{"formula": "Nb2CoCuSn2", "sg": "P3m1", "xc": "DFT-PBEsol", "electronic density of states near the Fermi level (within about 0.2 eV) [states/eV per atom]": 0.793}
{"formula": "IrNiGe2", "sg": "P21/m", "case": "(010) surface, 3.6 Å film", "xc": "DFT (r2SCAN)", "electronic density of states near the Fermi level (within about 0.2 eV) [states/eV per atom]": 0.613}
{"formula": "NbWO4", "case": "(100) film, about 10 Å thick ({110} on the underlying tetragonal axes), with Se for the outermost O", "xc": "DFT (r2SCAN)", "electronic density of states near the Fermi level (within about 0.2 eV) [states/eV per atom]": 0.526}
{"formula": "intermetallic NiPt", "case": "(110) thin film, around 8 Å thick, {100} surface in the parent cubic setting, substitutional Cu on the outermost Pt sites", "xc": "DFT-PBEsol", "electronic density of states near the Fermi level (within about 0.2 eV) [states/eV per atom]": 1.542, "spin polarisation in the vicinity of the Fermi level [%]": -67.53, "highest spin magnetic moment among all atomic sites [Bohr magnetons]": 0.702}
{"formula": "intermetallic FeCo₂", "sg": "Cmcm", "case": "(001) face, 8.1 Å slab", "xc": "DFT-PBEsol", "electronic density of states near the Fermi level (within about 0.2 eV) [states/eV per atom]": 1.031, "spin polarisation in the vicinity of the Fermi level [%]": -57.77, "highest spin magnetic moment among all atomic sites [Bohr magnetons]": 2.688}
{"formula": "nickel hydride (NiH)", "case": "(001) thin film, thickness ≈ 11 Å, V substituted for the outermost Ni", "xc": "DFT-PBEsol", "electronic density of states near the Fermi level (within about 0.2 eV) [states/eV per atom]": 0.608}
{"formula": "magnesium aluminum silicide (MgAl₂Si₂)", "case": "(112̄0) thin film, thickness ≈ 8 Å, indices referred to the ordered cell, Sn substituted for the outermost Al", "xc": "DFT-PBEsol", "electronic density of states near the Fermi level (within about 0.2 eV) [states/eV per atom]": 0.298}
{"formula": "theta-CuAl₂", "case": "(100) face, 15.2 Å slab", "xc": "DFT (LDA)", "electronic density of states near the Fermi level (within about 0.2 eV) [states/eV per atom]": 0.376}
{"formula": "TaCr₃CN₃", "sg": "P3m1", "case": "(112̄0) face, 4.1 Å slab", "xc": "DFT-PBE", "remark": "doubtful", "electronic density of states near the Fermi level (within about 0.2 eV) [states/eV per atom]": 0.793}
{"formula": "NaCl-type InAs", "case": "(001) face, 14.1 Å slab", "xc": "rSCAN", "electronic density of states near the Fermi level (within about 0.2 eV) [states/eV per atom]": 0.559}
{"formula": "copper hafnium phosphide (Cu₂HfP₂)", "sg": "P3̄m1", "xc": "RPBE", "electronic density of states near the Fermi level (within about 0.2 eV) [states/eV per atom]": 0.124}
{"formula": "B2 FeRh", "sg": "Pm-3m", "case": "(110) surface, 10.5 Å film", "xc": "RPBE", "electronic density of states near the Fermi level (within about 0.2 eV) [states/eV per atom]": 0.793, "spin polarisation in the vicinity of the Fermi level [%]": -65.71, "highest spin magnetic moment among all atomic sites [Bohr magnetons]": 3.270}
{"formula": "bct In", "case": "(001) face, 11.4 Å slab", "xc": "PW91", "remark": "doubtful", "electronic density of states near the Fermi level (within about 0.2 eV) [states/eV per atom]": 0.629}
{"formula": "tantalum tungsten molybdenum silicide (TaWMo₂Si₈)", "sg": "Cmm2", "case": "(010) face, 7.9 Å slab", "xc": "DFT-PBEsol", "electronic density of states near the Fermi level (within about 0.2 eV) [states/eV per atom]": 0.456}
{"formula": "FeCoSi4", "sg": "R-3m", "case": "(11-20) surface, 3.8 Å film", "xc": "DFT-PBE", "remark": "doubtful", "electronic density of states near the Fermi level (within about 0.2 eV) [states/eV per atom]": 0.782}
{"formula": "VO₂(R)", "xc": "DFT (LDA)", "electronic density of states near the Fermi level (within about 0.2 eV) [states/eV per atom]": 0.646, "spin polarisation in the vicinity of the Fermi level [%]": 58.84, "highest spin magnetic moment among all atomic sites [Bohr magnetons]": 0.862}